{"formula": "monoclinic Pt4NiPd3Si8", "sg": "Pm, #6", "xc": "GGA-PBEsol", "near-Fermi-level density of states (DOS, window half-width ≈ 0.4 eV) [states/eV per atom]": 0.264, "enthalpy of mixing ΔH_mix from the Pm end members PtNiSi2 and PtPdSi2 [meV atom⁻¹]": 2.335}
{"formula": "orthorhombic Re2MoO9", "sg": "Cmmm, #65", "case": "substitutional N impurity at the O site (N_{O}) (site 4 of 4), substitution level 1/18", "xc": "GGA-PBEsol", "substitution energy [eV]": 3.67}
{"formula": "orthorhombic BaZnOS (barium zinc oxysulfide)", "sg": "Cmcm, #63", "case": "(100)-oriented surface, 3.9 Å thick film", "xc": "GGA-PBEsol", "surface energy σ [J m-2]": 0.53}
{"formula": "ZrSiO4", "sg": "F-43m", "case": "(110) surface, 11.7 Å film", "xc": "GGA-PBEsol", "surface energy σ [J m-2]": 1.44}
{"formula": "HgZn4Te5", "sg": "R3m", "case": "Al substituting for Zn (site 4 of 4), 8.33% Al", "xc": "GGA-PBE", "calculated energy of the lowest unoccupied state relative to the highest occupied state [eV]": 0.000}
{"formula": "hexagonal Os (osmium)", "sg": "P6_3/mmc, #194", "case": "neutral N at an interstitial site (N_{i}), (0001)-oriented, in-plane biaxial strain of +1.5%, supercell size 36 atoms", "xc": "GGA-PBEsol", "maximum host-atom displacement Δr_max [angstrom]": 0.127}
{"formula": "monoclinic ordered In0.25Ga0.25Al0.5N", "sg": "Cm, #8", "case": "(010)-oriented surface, 6.5 Å thick film", "xc": "GGA-PBE", "VBM depth below vacuum [eV]": 5.60}
{"formula": "orthorhombic ordered GeS0.5Se0.5", "sg": "Pmc2_1, #26", "case": "freestanding sheet, thickness of 3 layers", "xc": "rVV10", "mean NN distance [angstrom]": 2.513, "vertical height h between the lowest and highest atoms [angstrom]": 13.64, "mean layer spacing [angstrom]": 5.498}